DFT results

According to rev-vdW-DF2 with spin-orbit coupling, 6-layer MoS2 stacked AbA BcB AbA BcB CaC AbA from bottom to top (sites lettered from the bottom, anions in capitals) (remark: not checked against measurements) has a layer-projected weight of the valence band maximum (VBM) on layer 6 from the bottom of 16 %, an energy of the conduction band bottom at 0.56 of the Γ-to-K line with the top-side vacuum level set to zero of -4.754 eV, a contribution of layer 1 from the bottom to the conduction band minimum of 10 %, a contribution of layer 2 from the bottom to the conduction band minimum of 22 %, a contribution of layer 3 from the bottom to the conduction band minimum of 39 % and a contribution of layer 4 from the bottom to the conduction band minimum of 21 %.
According to r2SCAN+rVV10, a 6-layer stack of BN in Ab Bc Ca Ab Ca Ab stacking (sites lettered from the bottom, anions in capitals) (remark: not checked against measurements) has a layer-projected weight of the valence band maximum (VBM) on layer 6 from the bottom of 0.00 %, a conduction band edge at M with respect to the vacuum level above the slab of -1.111 eV, a contribution of layer 1 from the bottom to the conduction band minimum of 2 %, a contribution of layer 2 from the bottom to the conduction band minimum of 12 %, a contribution of layer 3 from the bottom to the conduction band minimum of 26 % and a contribution of layer 4 from the bottom to the conduction band minimum of 45 %.